r²SCAN gives Hf4TiC5 [I4/m] a Hf 5d contribution to N(EF) in states per eV per Hf atom of 0.075, a Ti 3d contribution to N(EF) in states per eV per Ti atom of 0.13 and a C 2p contribution to N(EF) in states per eV per C atom of 0.15.
r²SCAN predicts that YSc2Pt [Immm] has an Y 4d contribution to N(EF) in states per eV per Y atom of 0.89, a Sc 3d contribution to N(EF) in states per eV per Sc atom of 1.12 and a Pt 5d contribution to N(EF) in states per eV per Pt atom of 0.18.
r²SCAN gives CaAuGa [P-6m2] a Ca 3d contribution to N(EF) in states per eV per Ca atom of 0.29, an Au 5d contribution to N(EF) in states per eV per Au atom of 0.084, a Ga 4s contribution to N(EF) in states per eV per Ga atom of 0.045 and a Ga 4p contribution to N(EF) in states per eV per Ga atom of 0.71.
r²SCAN predicts that TiSnBi [Fddd] has a Ti 3d contribution to N(EF) in states per eV per Ti atom of 0.87, a Sn 5s contribution to N(EF) in states per eV per Sn atom of 0.023, a Sn 5p contribution to N(EF) in states per eV per Sn atom of 0.36, a Bi 6s contribution to N(EF) in states per eV per Bi atom of 0.019 and a Bi 6p contribution to N(EF) in states per eV per Bi atom of 0.31.
r²SCAN gives La3Pt3Zn [Cmcm] a La 5d contribution to N(EF) in states per eV per La atom of 0.88, a La 4f contribution to N(EF) in states per eV per La atom of 0.10, a Pt 5d contribution to N(EF) in states per eV per Pt atom of 0.17 and a Zn 3d contribution to N(EF) in states per eV per Zn atom of 0.009.
r²SCAN predicts that Ta3Ru4Zn [Pmmm] has a Ta 5d contribution to N(EF) in states per eV per Ta atom of 0.41, a Ru 4d contribution to N(EF) in states per eV per Ru atom of 0.36 and a Zn 3d contribution to N(EF) in states per eV per Zn atom of 0.006.
r²SCAN gives TaNb3Mo [P-1] a Ta 5d contribution to N(EF) in states per eV per Ta atom of 1.02, a Nb 4d contribution to N(EF) in states per eV per Nb atom of 1.04 and a Mo 4d contribution to N(EF) in states per eV per Mo atom of 0.62.
r²SCAN gives La3Ga2Al [P4/mmm] a La 5d contribution to N(EF) in states per eV per La atom of 0.42, a La 4f contribution to N(EF) in states per eV per La atom of 0.056, a Ga 4s contribution to N(EF) in states per eV per Ga atom of 0.031, a Ga 4p contribution to N(EF) in states per eV per Ga atom of 0.21 and an Al 3p contribution to N(EF) in states per eV per Al atom of 0.17.